Computed values

In2TeS [No. 166] / PBE / D(EF): 0.508 states/eV per atom / average band velocity magnitude at EF: 7.833 10⁵ m/s
NbTaCN [No. 8] / rVV10 / D(EF): 0.527 states/eV per atom / average band velocity magnitude at EF: 3.558 10⁵ m/s
Co2LaAs2 [No. 139] / PBEsol / D(EF): 0.496 states/eV per atom / near-EF spin polarization: 5.37 % / largest atomic spin magnetic moment: 0.786 Bohr magnetons
Hg6PAs3 [R-3m], on the lattice of Cd6PAs3 / LDA / D(EF): 0.419 states/eV per atom
Al2AuTi3Hf3 [No. 38] / PBEsol / D(EF): 0.882 states/eV per atom
WLiO2 [No. 166] / r²SCAN+rVV10 / D(EF): 0.202 states/eV per atom / average band velocity magnitude at EF: 8.477 10⁵ m/s
NiPtPdMn [No. 47] / LDA / D(EF): 1.011 states/eV per atom / average band velocity magnitude at EF: 3.033 10⁵ m/s / near-EF spin polarization: -4.19 % / largest atomic spin magnetic moment: 3.478 Bohr magnetons
WSbI [No. 187] / r²SCAN+rVV10 / D(EF): 0.824 states/eV per atom